Computed values

SnWS5 in C2, +1.5% shear strain between [010] and [100] by DFT (PBE) (remark: doubtful: the cells may differ in a second way, such as a distortion that only some of them made, so their differences needn't come from the stated change) => hole effective mass (harmonic mean over directions) 0.950 m_0
ZrPtS2Se2, sheet, +3% uniaxial strain along a shortest lattice vector by r2SCAN meta-GGA => hole effective mass (harmonic mean over directions) 0.624 m_0, elastic strain energy 8.305 meV atom⁻¹, uniaxial stress (tension positive) 2.384 N/m
CdZnTe2 in P3m1 by PBE+D3(BJ) => hole effective mass (harmonic mean over directions) 0.224 m_0
PtZrS4, sheet by r2SCAN+rVV10 => hole effective mass (harmonic mean over directions) 1.160 m_0
Sb2S3 in C2/m by PBE+D3(BJ) (remark: doubtful) => hole effective mass (harmonic mean over directions) 0.406 m_0
wurtzite AlN in P6_3mc, under uniaxial strain of -1% in the [0001] direction by GLLB-SC => hole effective mass (harmonic mean over directions) 0.724 m_0
Hf3Si3N8 in P-6 by DFT (PBEsol) => hole effective mass (harmonic mean over directions) 3.746 m_0
cristobalite-type BPO4 in I-4 by MS2 (remark: doubtful) => hole effective mass (harmonic mean over directions) 3.762 m_0
SnCdO2 in P4mm by PBE+D3(BJ) => hole effective mass (harmonic mean over directions) 0.688 m_0
Sr2OCl2 in Cmmm by r2SCAN meta-GGA (remark: doubtful) => hole effective mass (harmonic mean over directions) 2.252 m_0
BaNaAgSnSe4 in C2, 2 GPa by r2SCAN meta-GGA => hole effective mass (harmonic mean over directions) 0.825 m_0
CuAgCl2 in P-4m2 by DFT (PBEsol) (remark: doubtful: the gap is so narrow that the bands may be inverted) => hole effective mass (harmonic mean over directions) 0.538 m_0
InGa2N3 in I-4m2, under uniaxial strain of +2% in the [001] direction by PBE+D3(BJ) => hole effective mass (harmonic mean over directions) 0.169 m_0, elastic strain energy 2.336 meV atom⁻¹, applied uniaxial stress (σ > 0 for tension) 2.824 GPa
M'-YTaO4 in P2/c, -2.4% biaxial strain in the (001) plane by DFT (PBE) => hole effective mass (harmonic mean over directions) 1.843 m_0, elastic strain energy 11.99 meV atom⁻¹, average in-plane stress (σxx + σyy)/2 (tensile > 0) -6.448 GPa
MgZnO2 in Pmn2_1, under uniaxial strain of +2% in the [010] direction by DFT (PBE) (remark: doubtful) => hole effective mass (harmonic mean over directions) 1.002 m_0
Pb2Ge2Se3Te in Pm by GLLB-SC => hole effective mass (harmonic mean over directions) 0.257 m_0
RbOH in Cmcm, +2% biaxial strain in the (001) plane by DFT (PBE) (remark: doubtful) => hole effective mass (harmonic mean over directions) 2.147 m_0
LaCuOSe in P4/nmm, -0.5% isotropic strain within the (110) plane by LDA (VWN) => hole effective mass (harmonic mean over directions) 0.525 m_0 [experiment: LaCuOSe (P4/nmm): hole mass 1.6 m_e (film, 1.7e+21 carriers per cm³, Mg-doped, degenerate, Drude analysis with Hall data, free-carrier absorption)]
rutile ZnF2 in P4_2/mnm, under uniaxial strain of +3% in the [001] direction by DFT-LDA => hole effective mass (harmonic mean over directions) 2.979 m_0, elastic strain energy 3.702 meV atom⁻¹, applied uniaxial stress (σ > 0 for tension) 3.610 GPa
KO3Br in R3m, ε_biax = -3% in the (0001) plane, all other strains zero by GLLB-SC => hole effective mass (harmonic mean over directions) 1.091 m_0
Sc2O2Se in I-4m2 by DFT-LDA => hole effective mass (harmonic mean over directions) 1.319 m_0, Voigt–Reuss–Hill shear modulus 29.20 GPa, E_Hill 81.60 GPa, C11 172.8 GPa, C12 150.7 GPa
Ge3Si13 in Pm, +0.75% isotropic strain within the (001) plane by GFN1-xTB (tight binding) => hole effective mass (harmonic mean over directions) 0.288 m_0
γ-Sn3N4, 12 GPa by DFT-LDA (remark: doubtful) => hole effective mass (harmonic mean over directions) 0.806 m_0
HfSiO4 in Imm2, 7.5 GPa by DFT (PBE) => hole effective mass (harmonic mean over directions) 2.284 m_0